Calculations on In2Ga6Se5S3 (P3m1) with SevenNet-0+D3(BJ) (machine-learned potential) (remark: without LO-TO splitting) yield a highest Γ-point phonon frequency of 301 cm-1.
Calculations on HgSnNAs (R3m) with PET-OMAD-S (machine-learned potential) (remark: without LO-TO splitting) yield a highest Γ-point phonon frequency of 378 cm-1.
With MACE-MPA-0 (machine-learned potential), we obtain for Mn6AuInC2 (P4/mmm) (remark: without LO-TO splitting) a highest Γ-point phonon frequency of 533 cm-1.
Calculations on Al3TaO7 (C222_1) with MACE-MPA-0 (machine-learned potential) (remark: without LO-TO splitting) yield a highest Γ-point phonon frequency of 972 cm-1.